DFT results

Compound; Theory; Remark; Point-defect segregation energy from bulk NiSi2 (negative if exothermic) [eV]
diffusion of the interstitial C along the Σ5 (310)[001] symmetric tilt grain boundary in fluorite NiSi2; GGA-PBEsol; not checked against measurements; -2.19